## RbKNiF6 (#216)
GGA-PBE results
remark: doubtful: it includes the strain energy of another functional's geometry
alloy formation enthalpy from the Fm-3m parent compounds K2NiF6 and Rb2NiF6: 3.889 meV atom⁻¹